MACE-MPA-0 (machine-learned potential) predicts that ZrSnSi2SO7 (#8) has a formation energy referenced to the Cm phases of Zr2Si2SO7 and Sn2Si2SO7 of -14.71 meV/atom.